a single O vacancy near where Al₂O₃ meets the In-terminated (001) face of InAs (3.2 Å into the amorphous Al2O3 from interface 2, the lower cation-terminated (001) face of InAs against Al2O3, at a site bonded to 3 Al) was studied in HSE06 (remark: one site in one model; one charge is only metastable; a nearby site is lower; a lower state of another sort isn't counted; this method missed its lab check), where its E_t − E_v (+1/0), InAs equals 0.64 eV, its E_C − E_t (+1/0, InAs) equals -0.40 eV, its (+1/0) charge transition level above the VBM of amorphous Al₂O₃ equals 2.62 eV and its conduction band minimum of amorphous Al₂O₃ minus the (+1/0) charge transition level equals 2.82 eV.